Simulation summary

PET-OMat-S+D3(BJ) (machine-learned potential) run on AlB4N5 (Imm2) (remark: without LO-TO splitting) finished: highest zone-center phonon frequency = 1137 cm-1
MACE-MPA-0 (machine-learned potential) run on MoHf3CN3 (Amm2, #38) finished: volume = 11.5 Å³/atom
DFT (r2SCAN) run on ordered CdSe0.5Te0.5 (P3m1, #156) finished: density = 5.598 g/cm³, mean distance to the nearest neighbour = 2.705 Å, lattice constant a = 4.487 Å, lattice constant c = 7.341 Å, mean distance from the Cd site to its 4 nearest neighbours = 2.752 Å
r2SCAN+D3(BJ)-ATM run on InCu2 (R3m, #160), on the lattice of Ag2In finished: density of states within about 0.2 eV of the Fermi level = 0.357 states/eV per atom, Drude plasma energy (mean over directions) = 7.790 eV, Drude plasma energy (in the basal plane) = 7.911 eV, Drude plasma energy (along c) = 7.544 eV, resistivity times mean free path, ρλ (mean over directions) = 9.480 10⁻¹⁶ Ω m², resistivity times mean free path, ρλ (in the basal plane) = 9.135 10⁻¹⁶ Ω m²